Simulation summary

Si3C (P-3m1, no. 164) by LDA → DOS near EF (about ±0.2 eV) 0.208 states/eV per atom
Cu3Au-type Pt3Cd by SG4 → DOS near EF (about ±0.2 eV) 0.979 states/eV per atom